First-principles data

Task: estimate the HSE result for the point defect Br_O in Pb2ZrTiO6 (PZT 50/50) (space group R3m) (at the 9b lattice site, whose 1 titanium and 1 zirconium neighbours lie at a mean distance of 2.05 Å, chemical potentials fixed at their elemental values) (remark: not checked against measurements).
Answer: defect formation energy E^f for a mid-gap Fermi level 3.39 eV, lowest-formation-energy charge state at midgap 1 e and formation energy (charge +1, Fermi level at VBM) 1.43 eV

Q: What does r2SCAN with HSE06 band edges give for the point defect Ta_Al in ordered In0.25Al0.75P (space group P-43m) (ordered structure, atoms exchanged with the bulk elements) (remark: not checked against measurements)?
A: The defect formation energy E^f for a mid-gap Fermi level is 2.29 eV and the lowest-formation-energy charge state at midgap is 1 e.